[r2SCAN] amorphous In-Zn oxide (In:Zn = 2:1), Zn atom (bonded to 4 O; 3.63 Å from the defect) at interstitial H (charge -1; as H on metal; nearest metals In at 1.8 Å, In at 1.9 Å, Zn at 2.9 Å, In at 3.0 Å and Zn at 3.4 Å) (remark: such values missed their lab check; a learned potential made the glass; usually not the lowest form at this charge; the sign means little, as η is near 1): QCC C_Q for Zn-67 = 24.1 MHz, EFG asymmetry parameter η = 0.92
[scalar-relativistic CCSD(T)] isolated system of one neutral hydrogen atom and one neutral indium atom, lowest state found, referenced to the free atoms (remark: not checked against measurements): interaction energy at a separation of 0.05 Å = 9181.0 eV, interaction energy at a separation of 0.07 Å = 5733.3 eV, interaction energy at a separation of 0.1 Å = 3332.9 eV, interaction energy at a separation of 0.125 Å = 2302.7 eV, interaction energy at a separation of 0.15 Å = 1675.0 eV, interaction energy at a separation of 0.2 Å = 993.4 eV
[PBE0-D3(BJ)] gas-phase reaction Sb(SiMe3)3 + NH3 → Sb(SiMe3)2(NH2) + SiHMe3: imaginary frequency of the transition state (absolute value) = 790 cm⁻¹, length of the N-H bond being cleaved at the first-order saddle point = 1.184 angstrom, length of the Sb-Si bond being cleaved at the first-order saddle point = 3.603 angstrom, Si-H distance of the forming bond at the TS = 2.019 angstrom, Sb-N distance of the forming bond at the TS = 2.182 angstrom
[r2SCAN+rVV10] tetragonal (P42/nmc) Hf₀.₅Zr₀.₅O₂:Sc with Sc at a cation-site fraction of 12.5% and compensating V_O at an O-site fraction of 3.12%, unstressed, disorder represented by a single Hf₁₄Zr₁₄Sc₄O₆₂ quasirandom cell: effective coordination number of O = 3.5, mean bond length around O = 2.152 angstrom